* Ga$_{4}$S$_{4}$TeSe in Imm2, orthorhombic: hybrid DFT (HSE06) E$_{mix}$ (ref. Ga$_{2}$S$_{2}$Te and Ga$_{2}$S$_{2}$Se, both I41md) 1.633 meV per atom